{"compound": "monoclinic PtCuAu3", "space_group": "C2/c, No. 15", "method": "r2SCAN", "mean interband ε2 from 800 to 2500 nm": 24}
{"compound": "BaPrNpO6", "space_group": "P-31c", "method": "r2SCAN", "nearest neighbours (Np–O) [Å]": 2.02, "nearest neighbours (Pr–O) [Å]": 2.39, "nearest neighbours (Ba–O) [Å]": 2.73}